At the OFR2 level, Ta₄WCrZr₂C₈ (space group P1̄, no. 2) (-3% biaxial strain in the (001) plane) shows a D(E) averaged from about 0.4 eV below to about 0.4 eV above E_F of 0.303 states/eV per atom, a spin polarisation near the Fermi level of -3.76 % and a largest local spin magnetic moment μ_spin of 2.131 Bohr magnetons.
According to optB88-vdW, W2Pb2S5Se3 (space group P3m1) (on the lattice of W2Sn2S5Se3) (remark: doubtful: a control may not isolate what it is meant to, or may not be quite as described) has a D(E) averaged from about 0.4 eV below to about 0.4 eV above E_F of 0.557 states/eV per atom.
According to DFT-LDA, CuAuBr₆ (space group P3̄, no. 147) has a D(E) averaged from about 0.4 eV below to about 0.4 eV above E_F of 1.080 states/eV per atom.
According to DFT (PBEsol), Pd₂ScSb (space group P6₃/mmc, no. 194) has a D(E) averaged from about 0.4 eV below to about 0.4 eV above E_F of 0.555 states/eV per atom and an E − E(Fm3̄m) of 20.81 meV atom⁻¹.
According to DFT-LDA, Bi₂AuCuAg₄Te₈ (space group I4̄m2, no. 119) (on the lattice of Ag4CuAuV2Te8) has a D(E) averaged from about 0.4 eV below to about 0.4 eV above E_F of 0.653 states/eV per atom.
According to mBEEF, Sn₃WS₅Se₃ (space group Cm, no. 8) has a D(E) averaged from about 0.4 eV below to about 0.4 eV above E_F of 0.393 states/eV per atom.
At the HSE06 hybrid DFT level, MoNbSi₂C₄ (space group P3m1, no. 156) (P3m1 order with 10% unlike pairs) (remark: doubtful: the average over energy may be far from the value at the Fermi level itself, and can even change the other way) shows a D(E) averaged from about 0.4 eV below to about 0.4 eV above E_F of 0.294 states/eV per atom.
According to MS-B86bl, V₆ZrHfGe₄ (space group Amm2, no. 38) has a D(E) averaged from about 0.4 eV below to about 0.4 eV above E_F of 0.503 states/eV per atom.